Calculated properties

monoclinic Sn3S4 (C2/m, monoclinic) by strained cells' stresses (r2SCAN+rVV10) → AMSET input longitudinal modulus 68 GPa
SrCaSn (Pnma), temperature: 300, bands: hse06, carriers: electrons, doping: 19 by strained cells' stresses (r2SCAN) → AMSET input longitudinal modulus 61 GPa